## a-TiO$_{2}$ slab with 4.1 surface OH per nm², bis(2,4-dimethylpentadienyl)ruthenium adsorbed, surface cell area 1.46 nm²
optB88-vdW//r2SCAN+rVV10 results
remark: not checked against measurements; one patch of a glass that a learned potential made
molecular adsorption energy (negative if bound): -1.48 eV

## a-SiO$_{2}$ slab with 4.1 surface OH per nm², MoO2Cl2 adsorbed on a full inhibitor layer of 1,3-diisopropylimidazol-2-ylidene (bound by IiPr + H* → C9H17N2*; 0.7 per nm²), surface cell area 1.45 nm²
r2SCAN+rVV10 results
remark: one patch of a glass that a learned potential made; the slab has a lower form
shortest distance from the molecule's Cl to the surface's H: 1.97 Å
shortest distance from the molecule's Mo to the surface's O: 1.94 Å
vertical distance of the precursor's Mo above the undisturbed layer's highest heavy atom: -1.0 Å
Bader charge of the adsorbate: -0.26 e

## TiSi in Pnma, free-standing 0.65 nm thick (100) film, 8 atomic layers, both faces Ti-terminated and cut 0.86 Å above the next Si layer
PBEsol on rescaled r2SCAN geometries results
DOS at E$_{F}$: 0.317 states/(eV atom)

## the reaction PH* → H* + P* on Si-terminated PtSi(011) (axes b < a < c)
harmonic transition-state theory on rev-vdW-DF2 results
remark: this method missed its lab check on barriers
200 °C forward rate constant, log10(k/s⁻¹): 7.4
300 °C forward rate constant, log10(k/s⁻¹): 8.3
400 °C forward rate constant, log10(k/s⁻¹): 9.0
log₁₀(k_−1/s⁻¹), reverse step, per site with θ = 1 for each reacting adsorbate, T = 300 °C: 6.2

## reaction NiCp(NO)(g) + 2 SiH3CH3(g) → NiSi2(s) + CpH(g) + HCHO(g) + 3/2 H2(g) + CH3(g) + NH3(g)
r2SCAN+rVV10//rev-vdW-DF2 results
remark: this method missed its lab check, putting depositions too far uphill
reaction energy without zero-point or thermal corrections: -0.62 eV
reaction free energy at 200 °C with each gas at 1 bar: -2.13 eV
reaction free energy at 300 °C with each gas at 1 bar: -2.44 eV
reaction free energy at 400 °C with each gas at 1 bar: -2.75 eV

## rutile SnO2 in P42/mnm, interstitial B, in the lowest form on its migration path
r2SCAN results
remark: not checked against measurements
relaxation volume of the defect with charge +3, electron chemical potential at the VBM: 3.7 Å^3
relaxation volume at charge +3, Fermi level at the bottom of the conduction band: 29.4 Å^3

## CuAu-ordered Ga$_{0.5}$Al$_{0.5}$As, substitutional Pb on the Ga site ($\mathrm{Pb_{Ga}}$), alloy with ordered site occupancies, growth conditions best suited to forming the defect, μ_Pb − μ_Pb(elemental) = -0.18 eV, μ_Ga − μ_Ga(elemental) = -0.9 eV
r2SCAN with HSE06 band edges results
remark: not checked against measurements
formation energy in the +1 charge state with the Fermi level at the valence band maximum: 0.03 eV
formation energy in the 0 charge state with the Fermi level at the valence band maximum: 1.29 eV
formation energy in the -1 charge state with the Fermi level at the valence band maximum: 2.93 eV
defect formation enthalpy with the Fermi energy at midgap: 0.95 eV

## F-terminated Si(100)-(2×1) (one F per dimer atom), Ga atom (in C2H6Ga; bonded to 2 C, and to Si of the surface) of reacted GaMe3 (split into C2H6Ga (on Si) and CH3 (on Si)), adsorption density 0.85 nm⁻²
PBEsol ΔSCF on r2SCAN+rVV10 geometries results
remark: its lab check passed, but had no case like this; its calibration, in a metal, may not carry over; other products may be lower
E$_{B}$(Ga 2p3/2) (adsorbate-free surface E$_{vac}$ = 0, calibrated to one experimental line): 1122.68 eV

## clean (0001) surface of ruthenium, C atom (in C10H10ClHf; bonded to H, 2 C and Hf; one of 8 alike) of reacted HfCp2Cl2 (split into C10H10ClHf (on Ru) and Cl (on Ru)), adsorption density 0.99 nm⁻²
r2SCAN on r2SCAN+rVV10 geometries results
remark: other products may be lower; a charge-transfer final state, so the main line may lie higher
final-state partial charge on C from Bader analysis, including the charge of the core hole: -1.29 e
core-hole-induced increase in the adsorbate's Bader electron count (overestimates CT): 0.79

## non-crystalline InGaZnO$_{4}$ formed by cooling at 3 kelvin per picosecond, Ga atom (bonded to 4 O; 2.74 Å from the defect) at an O vacancy holding two H (charge +2; as one H on metal and a hydroxyl; the missing O was bonded to 2 In, 1 Ga and 1 Zn; nearest metals Ga at 1.9 Å, Zn at 2.1 Å, In at 2.3 Å, In at 2.5 Å and Zn at 3.3 Å)
r2SCAN results
remark: not checked against measurements; a learned potential made the glass; without the cell's charged background, about 0.2 eV higher per unit of positive charge; with the core hole its sign may differ
Ga 1s XPS binding energy shift (initial-state approximation) referenced to the mean of all Ga sites in the defect-free film: 0.26 eV
defect-induced initial-state shift in the Ga 1s binding energy of the same atom: 0.27 eV

## aqueous half-reaction [Cu(NH3)(H2O)4]²⁺ + e⁻ ⇌ [Cu(NH3)(H2O)2]⁺ + 2 H2O
r2SCAN-D4/SMD//B3LYP-D4 with 12 explicit outer waters results
remark: the method's mean absolute error on like measurements is 0.30 V
standard electrode potential vs SHE: 0.04 V

## the aqueous conversion of [SnCl(H2O)5]³⁺ (octahedral, singlet) to [SnCl(H2O)6]³⁺ (pentagonal bipyramidal, singlet), balanced by liquid water
LC-ωPBE-D3(BJ)/SMD//B3LYP-D4 with no outer waters results
remark: not checked against measurements
standard-state Gibbs free energy change (25 °C): 20.3 kJ/mol

## cubic rocksalt (B1) GaN with magnesium and silicon substituting 25% and 25% of the cations, respectively, zero pressure, one Ga$_{24}$Mg$_{12}$Si$_{12}$N$_{48}$ SQS
HSE06 on r2SCAN+rVV10 geometries results
remark: not checked against measurements
VBM relative to wurtzite, aligned at the anions: -0.19 eV
ΔE$_{c}$ relative to wurtzite (anion-aligned): -0.26 eV

## Si-alloyed polar Pca2₁ Hf$_{0.5}$Zr$_{0.5}$O$_{2}$ with Si on 6.25% of cation sites, film orientation (001), biaxial strain -2%, one Hf$_{15}$Zr$_{15}$Si$_{2}$O$_{64}$ SQS, switching path: uniform, via tetragonal
r2SCAN+rVV10 results
mean distance moved by the anions relative to the cations: 0.508 Å
effective charge per anion over the polarization reversal path: -2.01 e

## reactant complex of the gas-phase reaction Si(CH3)3(N(CH3)2) + Si(OH)(CH3)(OSiH3)2 → Si(CH3)(OSiH3)2(OSi(CH3)3) + HN(CH3)2, singlet; second reactant: a molecular model of a silanol beside a methyl; surface modeled: a low-k organosilicate
r2SCAN-D4//ωB97X-D3(BJ) results
remark: not checked against measurements
H − H(separated reactants) at 298 K: -50.9 kJ/mol

## substitutional F at the O site in a-InGaZnO with In:Ga:Zn = 3:1:2, O site, original bond lengths 1.95 Å (Ga) and 2.08, 2.19, 2.27 Å (In), Fermi energy at the CBM, relative to ½F$_{2}$ and ½O$_{2}$
HSE06 results
remark: a learned potential made the glass; not checked against measurements; one site in one model
formation energy of the defect in the +1 charge state: -0.63 eV
formation energy of the defect in the -1 charge state: -0.17 eV

## isolated neutral Ga–Sb atom pair, lowest electronic state found, unrestricted calculation
scalar-relativistic r2SCAN results
remark: spin-contaminated, so the true ground state's may differ
number of unpaired electrons (n$_{α}$ − n$_{β}$) at r = 0.4 Å: 0.00

## C dopant at the coincidence-site-lattice interface between Ru(0001) and two stacked graphene sheets, one solute atom per 0.82 nm², matched at 13:16 surface cells, rotated by 13.9°, graphene strained by -1% and -1%
RPBE+D4 results
remark: the same calculation in r2SCAN missed its lab check; an idealized interface, with no sites tried inside the graphene
Rice-Wang ΔW$_{sep}$ per solute, solute retained on the cleaved Ru surface (< 0 embrittling): -1.04 eV

## gas-phase dissociation Si(allyl)H3 → SiH3 + allyl
ωB97M-V//ωB97X-D3(BJ) results
remark: not checked against measurements
bond strength (BDE, 0 K): 3.10 eV

## (0001)-oriented β-Si$_{3}$N$_{4}$ with 6.0 NH$_{2}$ and 6.0 NH surface species per nm², band of the N-H stretch of weakly hydrogen-bonded NH bonded to two Si (one mode per cell) at the reacting site before the step N-H* + SiMe3Cl → N-SiMe2Cl* + CH4, 1.5 nm² surface cell
HSE06-D3(BJ) results
remark: not checked against measurements
IR intensity per cell with the field normal to the surface: 12 km/mol

## C in Fd$\bar{3}$m, aluminum replacing carbon at the intrinsic stacking fault on the (111) plane, charge q = -1, vs. the same site in the bulk crystal
HSE06 on r2SCAN geometries (VASP) results
remark: not checked against measurements
E$_{seg}$ (hexagonal stacking, 0.3 Å from the fault midplane): -0.594 eV
E$_{seg}$ (hexagonal stacking, 1.8 Å from the fault midplane): -0.196 eV

## isolated neutral Ti–Re atom pair, interaction energy as a fraction of the bare internuclear repulsion, lowest state identified
scalar-relativistic r2SCAN results
remark: not checked against measurements; r2SCAN's free Ti atom has a configuration that isn't the lowest in CCSD(T); lacks spin-orbit coupling, which matters here
screening function Φ(R = 1 Å): 0.00527
screening function Φ(R = 1.1 Å): 0.00338
screening function Φ(R = 1.2 Å): 0.00209
screening function Φ(R = 1.3 Å): 0.00120
screening function Φ(R = 1.4 Å): 0.000609
screening function Φ(R = 1.5 Å): 0.000231

## a-InGaZnO (In:Ga:Zn = 5:1:6), In atom (bonded to 4 O; to 6 O without the defect; 2.52 Å from the defect) at interstitial H (charge -1; as a hydroxyl; nearest metals Zn at 2.4 Å, Zn at 2.5 Å, In at 2.5 Å, Zn at 2.5 Å and In at 2.9 Å)
LAK on r2SCAN geometries results
remark: such values missed their lab check, which had only other elements; a learned potential made the glass; metals trap two of the electrons, and in HSE06 such forms are almost never as stable as charge +1; includes a lasting rearrangement of the glass
C_Q(¹¹⁵In): 211 MHz

## MoSi$_{2}$ in I4/mmm, C11b structure, uniaxial strain perpendicular to (001), in-plane lattice parameters fixed
r2SCAN results
elastic strain energy per atom under a tensile strain of 1.2%: 3.1 meV atom⁻¹
elastic strain energy per atom under a tensile strain of 3%: 18.5 meV atom⁻¹
elastic strain energy per atom under a tensile strain of 6%: 67.5 meV atom⁻¹
elastic strain energy per atom under a tensile strain of 9%: 138.1 meV atom⁻¹